DFT (r2SCAN) run on BiGeLa2Pd2 (P-6m2) finished: bismuth 6p density of states at the Fermi energy per eV per bismuth atom = 0.40
DFT (r2SCAN) run on AgAuCu (C2/m) finished: Drude plasma frequency = 7.44 eV, Fermi velocity v_F (rms) = 11.3 ×10⁵ m/s, resistivity–mean free path product (ρλ) = 10.4 ×10⁻¹⁶ Ω m², minimum plasma energy ħω_p = 7.05 eV, maximum plasma frequency = 7.95 eV, figure of merit ρλ along the optimal transport axis = 9.46 ×10⁻¹⁶ Ω m²
r²SCAN+U+rVV10 run on C3H8CoN2O6 (P212121) finished: n-type DOS effective mass = 18 mₑ, N_c at 300 K = 2e+21 cm^-3, energy of the next same-spin conduction band above the lowest conduction band = 0.00 eV, hole effective mass m_h* = 20 mₑ, hole DOS mass m_dh = 16 mₑ, effective density of states for holes at T = 300 K = 1.6e+21 cm^-3
DFT (r2SCAN) run on bcc chromium finished: incompressibility = 107 GPa [lab value: bulk modulus = 160.2 GPa]
r²SCAN+U run on monoclinic vanadium sesquioxide finished: average QTAIM charge of V = 1.94 e, average QTAIM charge of O = -1.29 e
DFT (r2SCAN) run on AuNaP2 (C2/c) finished: number of electrons in occupied 5d states per Au atom = 9.6, occupied Au 5d band center relative to the valence band maximum = -4.56 eV, number of electrons in occupied 3p states per P atom = 3.7, occupied P 3p band center relative to the valence band maximum = -3.97 eV
DFT (r2SCAN) run on CoPt2Zn (Pmmm) finished: colour parameter L* = 79, CIE 1976 a* coordinate = 1, CIE b* = -1, chroma C* = 1
DFT (r2SCAN) run on Hf2RhPt5 (Pbam) finished: interband contribution to ε_2 at 0.5 eV = 19, interband contribution to ε_2 at 0.75 eV = 19, interband contribution to ε_2 at 1 eV = 17, interband contribution to ε_2 at 1.25 eV = 17, interband contribution to ε_2 at 1.5 eV = 22, interband contribution to ε_2 at 2 eV = 28